First-principles data

Ag atom occupying an W site in amorphous WSi2, site-averaged by PBEsol on r2SCAN geometries (remark: not checked against measurements; a learned potential made the glass; some hops differ from the host atom's; sites were chosen for an easy hop of the host's atom) => binding energy to a neighbouring W vacancy (positive if they attract) 0.47 eV
amorphous In-Ga-Zn oxide (In:Ga:Zn = 1:3:6), Ga atom (with a share of the trapped electrons; neighbours O at 1.86, 1.93 and 1.95 Å; nearest metal Ga at 2.50 Å; 1.68 Å from the defect) at an O vacancy (charge 0; the missing O was bonded to 2 Ga and 1 Zn; nearest metals Ga at 1.3 Å, Ga at 1.7 Å, Zn at 2.3 Å, Ga at 3.1 Å and Zn at 3.1 Å) by r2SCAN ΔSCF (remark: not checked against measurements; a learned potential made the glass) => core-level Ga 2p binding-energy shift (relative to its element's mean in the defect-free film) -0.33 eV
single Cu adatom on the Mo(100) surface by transition-state theory on r2SCAN+rVV10 with PBEsol's prefactor (remark: this method missed its lab check on barriers; probably depends on the cell's size; the slab's magnetism may be an artefact; the prefactor is assumed, and may be tenfold off) => rate per path of exchange with a surface atom (25 °C) 2.4e-09 s⁻¹, rate per path of exchange with a surface atom (100 °C) 4.4e-05 s⁻¹, rate per path of exchange with a surface atom (250 °C) 3.3 s⁻¹, rate per path of exchange with a surface atom (400 °C) 1600 s⁻¹
N-doped amorphous In-Ga-O (one N_O, In:Ga = 3:1), O site, d(Ga–O) = 1.84, 1.88 Å and d(In–O) = 2.18 Å in the defect-free cell by HISS (remark: a learned potential made the glass; not checked against measurements, and a related check on crystals missed; a single hole may be bound too weakly; one site in one model) => effective correlation energy U 0.25 eV
amorphous mixed oxide of indium, gallium and zinc in the atomic proportions 4:1:1, Zn atom (with a share of the trapped electrons; neighbours O at 1.97, 1.98 and 2.47 Å; nearest metal In at 2.53 Å; 2.32 Å from the defect) at interstitial H (charge -1; as a hydroxyl; nearest metals Zn at 2.3 Å, In at 2.5 Å, In at 2.6 Å, In at 2.6 Å and In at 2.8 Å) by r2SCAN ΔSCF (remark: not checked against measurements; a learned potential made the glass; it may ionize in a larger cell; metals trap two of the electrons, and in HSE06 such forms are almost never as stable as charge +1; without the cell's charged background, about 0.2 eV higher per unit of positive charge) => core-level Zn 2p binding-energy shift (relative to its element's mean in the defect-free film) 0.01 eV
(10-10)-oriented β-Si3N4 whose initially bare surface has lost 2 N and gained 3 O at each of 6.0 sites per nm², 1.32 nm² surface cell by r2SCAN+rVV10 (remark: from a provisional projection; the slab may be too thin) => mean ICOHP of the intact back bonds to N before the modification (surface Si bonded to 1 O of the added atoms) -7.85 eV, mean ICOHP of the intact back bonds to N after the modification (surface Si bonded to 1 O of the added atoms) -8.24 eV
Al-doped tetragonal (P42/nmc) HfO2 with Al on 6.25% of cation sites and compensating vacancies on 1.56% of O sites, cell and ions relaxed to zero stress, single Hf30Al2O63 SQS cell by HSE06 (remark: the same calculation in r2SCAN+rVV10 missed its lab check; the tetragonal cell is distorted, and is tetragonal only on average) => mean static permittivity (at fixed strain) 29.0, lowest principal static permittivity (at fixed strain) 21.3, middle principal static permittivity (at fixed strain) 30.7, highest principal static permittivity (at fixed strain) 34.8
unsupported (100) thin film of β-phase (C2/m) Ga2O3 with a thickness of 6 cation layers, indexed on a 12.2 × 3.0 × 5.8 Å cell, 2×1 cell, with 2 × (O replaced by 2 F) on each face per 35 Å² cell by one-shot HSE06 on r2SCAN+rVV10 orbitals and geometries (remark: not checked against measurements; the k-mesh can miss a band edge) => electron affinity (from the bulk band edge, mean of both faces) 6.09 eV